Q: What does DFT-LDA give for the cubic intermetallic TiVRuSn(110) surface in No. 216 (8.9 Å film)?
A: The DOS within ~0.2 eV of EF is 1.026 states/eV per atom, the spin polarisation in the vicinity of the Fermi level is 20.04 % and the maximum local spin moment is 2.041 Bohr magnetons.

Q: What does r2SCAN meta-GGA give for S_N (next to 2 Ru) in orthorhombic lanthanum ruthenium nitride La2RuN3 in No. 71 (1 in 15) (remark: doubtful)?
A: The substitution energy is 0.26 eV.

Task: estimate the GGA-PBEsol result for Ca3MgMo4O16 in C2 (remark: doubtful).
Answer: mh* (harmonic average over directions) 3.003 m_0

Task: estimate the HSE06 hybrid DFT result for a neutral Ba vacancy (8-fold site) in Ba2HgAsSb in P-1 (30-atom cell, from the pure elements) (remark: doubtful: it includes the strain energy of another functional's geometry).
Answer: E_form 4.72 eV

Q: What does r2SCAN meta-GGA give for the tetragonal zirconium titanium niobium nitride ZrTiNbN3(110) surface in No. 107 (6.6 Å film)?
A: The WF is 2.44 eV.

Q: What does GGA-PBEsol give for Ti substituting for Ca in K2NiF4-type Ca2SiO4 in I4/mmm (1 in 10)?
A: The total magnetization of the cell is 2 Bohr magnetons and the maximum local spin moment is 1.335 Bohr magnetons.

Task: estimate the DFT-LDA result for Zr substituting for Ba in rock-salt BaO in Fm-3m (1 in 16) (remark: doubtful).
Answer: total magnetization of the cell 0.008 Bohr magnetons

Task: estimate the HSE06 hybrid DFT result for monoclinic Sc6As2PSb3 in No. 12.
Answer: DOS within ~0.4 eV of EF 0.135 states/eV per atom and maximum phonon frequency at Γ (simulation cell) 282.9 cm⁻¹

Task: estimate the r2SCAN meta-GGA result for N_O (next to 1 Ni and 3 Ti) in orthorhombic nickel titanium oxide NiTi2O5 in No. 63 (1 in 30).
Answer: total magnetization of the cell 11 Bohr magnetons and maximum local spin moment 1.651 Bohr magnetons

Task: estimate the HSE06 hybrid DFT result for the rhombohedral Mg4SeTe3(11-20) surface in No. 160 (8.9 Å film).
Answer: ionization potential (IP) 6.42 eV

Q: What does GGA-PBEsol give for Te_As (site 5 of 5) in monoclinic In5Al3P3As5 in No. 6 (1 in 10) (remark: doubtful)?
A: The substitution energy is 0.80 eV.

Q: What does r2SCAN meta-GGA give for the tetragonal lithia(001) surface in No. 136 (12.2 Å film)?
A: The specific surface energy is 1.30 J/m2.